Calculated properties

Calculations on KCo(HCO2)3 (space group C2/c, No. 15) with r2SCAN+U yield a calculated band gap of 3.6 eV.